Simulation summary

Q: What does r2SCAN and r2SCAN+rVV10 give for HfSnTe4 (Cmc21)?
A: The ε_∞ is 12.7, the ε_ion is 3.72, the refractive index is 3.56, the Δn is 0.849, the optical reflectivity at photon energies below E_g is 0.315 and the electronic part of the polarisability (α_el) is 36.1 Å³ per formula unit.

Task: estimate the r2SCAN+U and HSE06 result for Co3NiBaO8 (R-3m).
Answer: ε_∞ 6.41, ε_ion 8.08, refractive index 2.53, Δn 1.124, optical reflectivity at photon energies below E_g 0.188 and electronic part of the polarisability (α_el) 27.1 Å³ per formula unit

Task: estimate the DFT (r2SCAN) result for Be2PN3 (Cmc21) (at 300 K).
Answer: κ_ph 110 W/m·K, phonon thermal conductivity of the isotopically pure crystal 110 W/m·K, polycrystalline lattice thermal conductivity (100 nm grain size) 50 W/m·K, thermal diffusivity of the lattice 44 mm²/s, isochoric heat capacity Cv 2.59 MJ/(m³ K) and specific-heat-weighted anharmonic phonon linewidth in percent of frequency 0.20

Task: estimate the HSE06 + SOC result for conduction electrons in In2C3N6 (R-3c).
Answer: maximum PF/τ at 300 K 4.6 ×10¹⁰ W/(m K² s), maximum PF/τ at 600 K 13 ×10¹⁰ W/(m K² s) and maximum PF/τ at 900 K 23 ×10¹⁰ W/(m K² s)

Q: What does DFT (r2SCAN) give for VLa3SrO8 (Cmcm) (remark: has imaginary modes)?
A: The lowest phonon frequency ω_min (imaginary shown as negative) is -67 1/cm, the high-frequency edge of the phonon DOS is 892 1/cm and the ω_LO,max at Γ is 892 1/cm.

Q: What does HSE06 + SOC give for p-type conduction in ScAsS3 (Pnma)?
A: The S (900 K, doping 1e+18 cm⁻³) is 710 uV/K, the S (900 K, doping 1e+19 cm⁻³) is 513 uV/K, the S (900 K, doping 1e+20 cm⁻³) is 316 uV/K and the S (900 K, doping 1e+21 cm⁻³) is 131 uV/K.

Task: estimate the r2SCAN+U and HSE06 result for α-MoMnO4.
Answer: ε_∞ 3.65, ε_ion 4.81, refractive index 1.91, Δn 0.087, optical reflectivity at photon energies below E_g 0.098 and electronic part of the polarisability (α_el) 9.66 Å³ per formula unit
When MoMnO4 (C2/m) is measured, the refractive index is 2.11 (mean index, strongly birefringent).

Q: What does r2SCAN + SOC give for conduction electrons in CaSr3O4 (Pm-3m)?
A: The maximum PF/τ at 300 K is 11 ×10¹⁰ W/(m K² s), the maximum PF/τ at 600 K is 30 ×10¹⁰ W/(m K² s) and the maximum PF/τ at 900 K is 55 ×10¹⁰ W/(m K² s).

Q: What does DFT (r2SCAN) give for MoZnCa2O6 (R3)?
A: The 298 K rms displacement ⟨u_c²⟩^(1/2) of oxygen atoms is 0.100 Å and the root mean square atomic displacement (O, ⊥ c, 298 K) is 0.090 Å.

Q: What does HSE06 + SOC give for p-type conduction in SnGa2MgN4 (I-42m)?
A: The S (600 K, doping 1e+18 cm⁻³) is 736 uV/K, the S (600 K, doping 1e+19 cm⁻³) is 538 uV/K, the S (600 K, doping 1e+20 cm⁻³) is 342 uV/K and the S (600 K, doping 1e+21 cm⁻³) is 161 uV/K.

Q: What does DFT (r2SCAN) give for TiRhBiO6 (P312) (at 600 K) (remark: metallic, and in good metals electrons carry most of the heat; the lattice part leaves out scattering by electrons, so may be too high)?
A: The lattice thermal conductivity κ_L in the a direction is 2.8 W/m·K, the κ_L,b is 2.8 W/m·K and the κ_ph ∥ c is 2.4 W/m·K.

Q: What does DFT (r2SCAN) give for In2TiO5 (Pnma)?
A: The ε_∞ is 4.98, the ε_ion is 17.9, the refractive index is 2.23, the Δn is 0.127, the optical reflectivity at photon energies below E_g is 0.145 and the electronic part of the polarisability (α_el) is 13.0 Å³ per formula unit.